Calculated properties

Calculations on a 2-atom Cu cluster on TiN(111), with a full layer of NH in the places of the next N (lowest form found, unreacted with the surface) with RPBE (remark: the same calculation in r2SCAN+rVV10 missed its lab check; an idealized termination) yield a binding energy per atom against isolated adatoms (positive if bound) of 0.35 eV, an energy to detach one atom as an isolated adatom of 0.70 eV, an energy per atom relative to the bulk metal of 1.66 eV and a binding energy per atom against free atoms (positive if bound) of 1.38 eV.
Calculations on a 2-atom Al cluster on θ-TaN(0001), with a full layer of NH in the places of the next N (lowest form found, unreacted with the surface) with r2SCAN+rVV10 (remark: this method missed its lab check; the program warned about an electronic state; the slab's magnetism may be an artefact; an idealized termination) yield a binding energy per atom against isolated adatoms (positive if bound) of -0.36 eV, an energy to detach one atom as an isolated adatom of -0.71 eV, an energy per atom relative to the bulk metal of 0.09 eV and a binding energy per atom against free atoms (positive if bound) of 3.65 eV.
Calculations on a 2-atom Ir cluster on α-cristobalite SiO2(101) with 4.9 single silanols per nm² (lowest form found, unreacted with the surface) with DFT (PBEsol) (remark: the same calculation in r2SCAN+rVV10 missed its lab check; may include a change of the surface itself; rests on an intact structure that is metastable against reacting with the surface; a cluster changed between flat and heaped in this method; the flat form isn't level) yield a binding energy per atom against isolated adatoms (positive if bound) of 1.28 eV and an energy to detach one atom as an isolated adatom of 2.57 eV.
With HSE06+D3(BJ)//r2SCAN+rVV10, we obtain for Al_4 supported on non-terminated Si(100) with a p(2×2) buckled-dimer structure (lowest-energy geometry found, no chemical reaction with the support) (remark: the same calculation in r2SCAN+rVV10 missed its lab check; the program warned about an electronic state; the flat form isn't level) a binding energy per atom against isolated adatoms (positive if bound) of 0.52 eV, a binding energy per atom against free atoms (positive if bound) of 3.67 eV and an energy to split into adsorbed clusters of 2 and 2 atoms of -0.58 eV.
Calculations on Cu_2 cluster on 1L-MoS₂ (lowest-energy geometry found, no chemical reaction with the support) with HSE06+D3(BJ)//r2SCAN+rVV10 (remark: the same calculation in r2SCAN+rVV10 missed its lab check) yield a binding energy per atom against isolated adatoms (positive if bound) of 0.23 eV, an energy to detach one atom as an isolated adatom of 0.46 eV and a binding energy per atom against free atoms (positive if bound) of 1.69 eV.
Calculations on Sn cluster with 3 atoms on Ta(110) (lowest-energy geometry found, no chemical reaction with the support) with r2SCAN+rVV10 (remark: this method missed its lab check) yield a binding energy per atom against isolated adatoms (positive if bound) of 0.24 eV, an energy to detach one atom as an isolated adatom of 0.39 eV and a binding energy per atom against free atoms (positive if bound) of 4.57 eV.
Calculations on a 6-atom Al cluster on bare β-Si3N4(0001) (lowest form found, unreacted with the surface) with DFT (PBEsol) (remark: the same calculation in r2SCAN+rVV10 missed its lab check; the surface is metastable, as it has a lower form; the flat form isn't level) yield a binding energy per atom against isolated adatoms (positive if bound) of -0.32 eV, an energy to detach one atom as an isolated adatom of -0.03 eV, an energy per atom relative to the bulk metal of -0.74 eV, a binding energy per atom against free atoms (positive if bound) of 4.55 eV and an energy to split into adsorbed clusters of 3 and 3 atoms of -0.69 eV.
Calculations on an adsorbed Pd 5-mer on O-modified Ru(0001) (2×2 adlayer, θ = 1/4, hcp threefold sites) (lowest-energy geometry found, no chemical reaction with the support) with r2SCAN+rVV10 (remark: this method missed its lab check; a larger cell may hold a lower, longer shape; rests on an intact structure that is metastable against reacting with the surface; the slab's magnetism may be an artefact) yield a binding energy per atom against isolated adatoms (positive if bound) of 0.23 eV, an energy to detach one atom as an isolated adatom of 0.41 eV, a binding energy per atom against free atoms (positive if bound) of 3.92 eV and an energy to split into adsorbed clusters of 3 and 2 atoms of 0.58 eV.
With r2SCAN+rVV10, we obtain for a 6-atom aluminum nucleus on the clean InP(110) surface (lowest-energy geometry found, no chemical reaction with the support) (remark: this method missed its lab check; may include a change of the surface itself; rests on an intact structure that is metastable against reacting with the surface; the flat form isn't level) a binding energy per atom against isolated adatoms (positive if bound) of 0.56 eV, an energy to detach one atom as an isolated adatom of 0.79 eV, an energy per atom relative to the bulk metal of 0.60 eV, a binding energy per atom against free atoms (positive if bound) of 3.14 eV, an energy to split into adsorbed clusters of 4 and 2 atoms of 1.20 eV and an energy to split into adsorbed clusters of 3 and 3 atoms of 1.58 eV.
With HSE06+D3(BJ)//r2SCAN+rVV10, we obtain for Au_2 on hydroxylated α-Al₂O₃(0001) (15.3 bridging OH nm⁻²) (lowest-energy geometry found, no chemical reaction with the support) (remark: the same calculation in r2SCAN+rVV10 missed its lab check) a binding energy per atom against isolated adatoms (positive if bound) of 1.08 eV, an energy to detach one atom as an isolated adatom of 2.16 eV and a binding energy per atom against free atoms (positive if bound) of 1.86 eV.
Calculations on Ta cluster with 5 atoms on W(110) (lowest-energy geometry found, no chemical reaction with the support) with DFT (PBEsol) (remark: the same calculation in r2SCAN+rVV10 missed its lab check) yield a binding energy per atom against isolated adatoms (positive if bound) of 0.59 eV, an energy to detach one atom as an isolated adatom of 0.61 eV, an energy per atom relative to the bulk metal of 0.40 eV, a binding energy per atom against free atoms (positive if bound) of 8.53 eV and an energy to split into adsorbed clusters of 3 and 2 atoms of 1.10 eV.
With DFT (PBEsol), we obtain for a 3-atom Ag cluster on monolayer h-BN (lowest form found, unreacted with the surface) (remark: the same calculation in r2SCAN+rVV10 missed its lab check) a binding energy per atom against isolated adatoms (positive if bound) of 1.07 eV, an energy to detach one atom as an isolated adatom of 1.10 eV, an energy per atom relative to the bulk metal of 1.89 eV and a binding energy per atom against free atoms (positive if bound) of 1.20 eV.